Calculated properties

compound & case & functional & remark & formation energy (charge -1) [eV] \\
\hline
O at an interstitial site in amorphous In-Ga oxide (In:Ga = 2:1 at. ratio) & where the defect of charge 0 is a peroxide species, first O coordinated to Ga at 1.88 Å and In at 2.39 Å, second to Ga at 1.90 Å and In at 2.23 Å, E$_F$ at the bottom of the conduction band, with respect to 1/2 O$_2$ & HSE06 (relaxed in HSE06) & a learned potential made the glass; not checked against measurements, and a related check on crystals missed; one site in one model; a lower form of another sort isn't counted & 0.69 \\
O at an interstitial site in amorphous In-Ga oxide (In:Ga = 1:1 at. ratio) & site that forms a peroxide in charge state 0, with one O bonded to Ga at 1.90 Å and In at 2.18 and 2.53 Å and the other to In at 2.13 and 2.43 Å, E$_F$ at the CBM, referenced to ½O$_2$ & DD-PBE0 & a learned potential made the glass; not checked against measurements, and a related check on crystals missed; a single hole may be bound too weakly; one site in one model & -0.01 \\